Simulation summary

SG4 gives TaNi₆In (space group P4/mmm, no. 123) a density of states within about 0.4 eV of the Fermi level of 0.457 states/eV per atom.